First-principles data

With r²SCAN+U, we obtain for LuFe2O4 (Pm) a hole mass (along a) of 2.2 m_e and a hole mass (along b) of 31 m_e.
Calculations on MgMnV4O12 (P1) with r²SCAN+U yield a hole mass (at 13° from [1−10]) of 1.6 m_e and a hole mass (at 17° from [110]) of 6.2 m_e.